Calculated properties

When monoclinic BiSbWO6 [#8] is calculated with PET-OMAD-S (machine-learned potential) (remark: doubtful: the cell and its end members may not have kept one structure), the mixing enthalpy with respect to C2/m Bi2WO6 and C2/m Sb2WO6 is 1.316 meV/atom.